DFT results

theta-alumina [#12], missing Al atom, charge -1, spin 1, on the Al site with 4 O at a mean 1.77 Å, about C2h symmetry, nucleus: Al with 6 O at 1.89 to 1.96 Å, part of the defect, 3.61 Å from the atom with the most spin by PBEsol on HSE06 geometries -> e²qQ/h of ²⁷Al 6.21 MHz, net unpaired spin inside the atomic Voronoi polyhedron -0.001 electrons
hydroxylated β-Ga2O3(010) at a terminal OH coverage of 5.8 nm⁻² and a bridging OH coverage of 5.8 nm⁻², N atom (in C9H24HfN3; bonded to 2 C and Hf; one of 3 alike) of the adsorbed product of the step O-H* + Hf(NEtMe)4 → O-Hf(NEtMe)3* + HNEtMe, adsorbed at a surface density of 0.73 × 10¹⁴ per cm² by HSE06 ΔSCF on r²SCAN+rVV10 geometries (remark: not checked against measurements; the product may have lower forms) -> N 1s binding energy shift vs. N bound to 2 C and Hf in gaseous TEMAH -1.01 eV
4H-SiC (P63mc) with As on 2.78% of the Si sites (1.3×10²¹ cm⁻³), periodic array of neutral dopants, site beside 4 C (quasi-cubic), at the undoped r2SCAN lattice, site symmetry 3m, no spin-orbit coupling by HSE06 on r²SCAN geometries (remark: this method missed its lab check; another form is close in energy, and other methods may prefer it) -> calculated band gap change of the undoped host at the same electron concentration in a jellium background -0.046 eV, Drude effective mass of the pure host with as many conduction electrons on a homogeneous positive background 0.427 m_e, bare plasma frequency ωp of the dopant-free host with equally many electrons in jellium 2.08 eV
zircon-type hafnium silicate, Si on the Hf site, charge +2, spin 1, about C1 symmetry, nucleus: Hf with 8 O at 2.05 to 2.56 Å, 4.07 Å from the atom with the most spin by HSE06 (remark: a lower, rearranged state exists; the isotropic part lacks core polarization) -> isotropic hyperfine coupling constant of ¹⁷⁷Hf -8.08 MHz, axial part (A∥ − A_iso)/2 of the ¹⁷⁷Hf hyperfine tensor 0.27 MHz
Si substituting for Al at the (211) twin boundary in θ-CuAl2, GB solute coverage = 1.36 atoms nm⁻² by r2SCAN (remark: not checked against measurements; may include another fault beside the boundary) -> E_seg (best site, relative to the matching site in bulk CuAl2, negative if bound) -0.09 eV
α-cristobalite SiO2(101) with 4.9 single silanols per nm², Hf atom (in C10H10ClHf; bonded to Cl and 10 C, and to O of the surface) of the adsorbed product of the step O-H* + HfCp2Cl2 → O-Hf(C5H5)2Cl* + HCl, coverage 0.61 per nm² by r²SCAN ΔSCF on r²SCAN+rVV10 geometries (remark: its lab check passed, but had no case like this; its calibration, in a metal, may not carry over; the product may have lower forms; less sure for a transition metal in a compound) -> Hf 4f7/2 XPS binding energy referred to the vacuum level of the surface before adsorption and calibrated to a single measured peak 22.35 eV
unsupported 6-cation-layer Hf0.5Zr0.5O2 (100) slab cleaved from the antipolar Pbca phase, indexed on a 10.0 × 5.2 × 5.1 Å cell, Hf and Zr in alternate planes, in-plane lattice relaxed, with areas as cut, bare by r²SCAN+rVV10 (remark: not checked against measurements) -> mean surface M–(μ_2-O) bond distance 1.98 angstrom, average Bader charge on surface O atoms bonded to 2 cations -1.22 e, mean surface M–(μ_4-O) bond distance 2.22 angstrom, average Bader charge on surface O atoms bonded to 4 cations -1.37 e
O_i in a-InGaZnO4 (quench rate 3 K/ps), site with a peroxide configuration at q = 0, O–Ga and O–In bonds of 1.92 and 2.22 Å on one O and 1.94 and 2.14 Å on the other, respectively, EF at the CBM, referenced to ½O2 by r2SCAN (remark: a learned potential made the glass; not checked against measurements, and a related check on crystals missed; a single hole may be bound too weakly; one site in one model) -> ΔEf (charge -1) 0.37 eV
gaseous ZnMe(hmds)⁻, doublet, anion of: (bis(trimethylsilyl)amido)(methyl)zinc by ωB97X-D3(BJ) (remark: the ion is at best metastable) -> zinc–carbon distance (centre to ligand) 2.039 angstrom, distance between the zinc and nitrogen atoms 2.003 angstrom, ∠C–Zn–N 119 degrees
*N2H4 + *Cl → *NH2NH + *HCl on Rh(111) by RPBE//rev-vdW-DF2 -> transition-state energy relative to the separately adsorbed reactants 1.22 eV
amorphous Si3N4 with surface densities of 4.3 NH2 and 4.3 NH per nm², reaction RuO4 → RuO4* (in which the surface's Si-N bond parts) at a full inhibitor layer of hexafluoroacetylacetone (enol) (bound by Hhfac + NH2* → C5HO2F6* + NH3; 1.7 per nm²), A = 1.16 nm² per cell by HSE06-D3(BJ)//r²SCAN+rVV10 (remark: not checked against measurements; a structure isn't fully relaxed; from a constrained structure, not a true saddle; its edge-sharing tetrahedra may be unusually reactive; one patch of a glass that a learned potential made; the slab has a lower form) -> transition-state energy relative to the separated reactants 1.99 eV, energy barrier with respect to the adsorbed state 2.35 eV, inhibitor-induced shift in transition-state energy (inhibited minus uninhibited surface, each at its best site) 1.43 eV
water attack on SiH(GeH3)2–H (molecular model of SiGe) with Si–H bond scission in the aqueous phase, pure water, 3 explicit water molecules added, direct reaction, no adduct formed by ωB97M-V/SMD//B3LYP-D4 (remark: this method missed its lab check) -> activation free energy at 25 °C (largest rise from the reactants or any earlier minimum) 132.7 kJ/mol, log10 of the Eyring rate constant per bond (s⁻¹) in pure water at 25 °C -10.5
HCHO adsorbed on Al-terminated Al3Ti(110) by r²SCAN+rVV10//rev-vdW-DF2 (remark: the same calculation in rev-vdW-DF2 missed its lab check on binding energies) -> free energy of adsorption with harmonic vibrational contributions at 200 °C and 10 Pa -0.38 eV, free energy of adsorption with harmonic vibrational contributions at 300 °C and 10 Pa -0.12 eV, free energy of adsorption with harmonic vibrational contributions at 400 °C and 10 Pa 0.14 eV
scandium- and fluorine-doped tetragonal ZrO2 (space group P42/nmc) with Sc on 3.12% of the cation sites and F on 1.56% of the anion sites, zero stress, one Zr31ScO63F special quasirandom structure (SQS) by r2SCAN (remark: the same calculation in r2SCAN+rVV10 missed its lab check) -> mean static relative permittivity at constant strain 59.5, ε_min^S (static, smallest principal value) 18.1, intermediate principal value of the clamped static dielectric tensor 75.6, largest principal low-frequency dielectric constant, clamped (fixed strain) 84.7
clean InAs(110) surface, reaction Si (adatom) + In (top layer) → Si (top layer) + In (adatom) (an adatom's exchange into the top layer), A = 1.57 nm² per surface cell by rev-vdW-DF2//r²SCAN+rVV10 (remark: not checked against measurements) -> activation energy Ea 0.30 eV, reverse barrier 1.59 eV
an O vacancy near the interface of SiO2 on the polar faces of GaN, 1.4 Å into the amorphous SiO2 from interface 2, the N face, (000-1), of GaN against SiO2, at a site bonded to 2 Si, Fermi level at the VBM of GaN, against O2 molecules by HSE06 (remark: one site in one model; not checked against measurements) -> ΔEf, charge state +1 3.55 eV, ΔEf, charge state 0 4.83 eV